DFT results

Formula, Space group, Case, Theory, Remark, Static ε_r, observed
F4Pd, "Fdd2, no. 43", +1.6% biaxial strain parallel to (001), DFT (PBEsol), doubtful, 6.0, -
ordered CuIn0.5Ga0.5O2, "C2/m, no. 12", -, DFT (PBEsol), doubtful, 9.7, -
Ge3Hf3N8, "R-3m, no. 166", -3% biaxial strain parallel to (11-20), r2SCAN meta-GGA, -, 23.0, -
CdS, P42/mnm, -3.6% uniaxial strain along [110], DFT (PBEsol), doubtful, 9.1, unstrained CdS (P63mc): static permittivity 9.3
ordered Sn0.25Ge0.75S2, "C2, no. 5", -, r2SCAN meta-GGA, -, 8.2, -
ordered Mg0.25Cd0.25Zn0.5Te0.25Se0.75, "Cm, no. 8", -, r2SCAN meta-GGA, -, 9.3, -
AgGeInSTe3, "P1, no. 1", -, DFT (PBEsol), doubtful, 14.2, -
tetragonal KN3, "I4/mcm, no. 140", -, SG4, -, 6.2, static permittivity 6.9
Mg2O4Si, "Cmc21, no. 36", "+2.4% biaxial strain in (001), no Poisson relaxation", r2SCAN meta-GGA, -, 21.9, "unstrained Mg2O4Si (forsterite, orthorhombic, Pnma): static permittivity 6.2"
BrFr2I4Li3, "C2/m, no. 12", -, DFT (PBEsol), -, 8.2, -
ordered Al1.5Ga0.5S3, "P1, no. 1", -, r2SCAN meta-GGA, -, 8.2, -
BiLi2O6Ta, "R3, no. 146", +1.5% biaxial strain parallel to (0001), r2SCAN meta-GGA, -, 31.3, -